DFT results

- monoclinic ZrTi₂Ta₆ [C2/m]: PET-OMat-S (machine-learned potential) incompressibility 144 GPa
- trigonal UBi₂O₆ [P3̄m1]: r2SCAN+D4 me* 3.49 m0